Computed values

Q: What does PBE+D3(BJ) give for ScTaP2Cl2 (P2/m, #10)?
A: The density of states within about 0.2 eV of the Fermi energy is 0.312 states/eV per atom.